Computed values

| compound | system | theory | remark | activation barrier from reactants adsorbed at infinite separation [eV] |
|---|---|---|---|---|
| the reaction Ru(acac)2(CO)2* + O* → Ru(acac)(CO)2* + CH3C(O)2CHC(CH3)O* on Ru(0001) | acac: acetylacetonate | optB88-vdW//rev-vdW-DF2 | the same calculation in rev-vdW-DF2 missed its lab check; only an estimate, as no saddle converged | 1.02 |
| cyclo[CCCCHCH(O)CH](ads) + O(ads) → cyclo[CCCCCH(O)CH](ads) + OH(ads) on Mo(110) | - | optB88-vdW//rev-vdW-DF2 | the same calculation in rev-vdW-DF2 missed its lab check | 1.81 |